r²SCAN+rVV10 gives a Cl atom (in ClFH; bonded to H and F) of reacted ClF3 (split into ClF (on H) and 2 × F (on Ge)) on Ge(100)-(2×1) with two H atoms per dimer, one at each end (coverage = 0.78/nm2) (remark: other products may be lower) a bond length Cl-H of 1.62 Å, a bond length Cl-F of 1.79 Å and a height above the adsorbate-free surface's top heavy atom of 2.5 Å.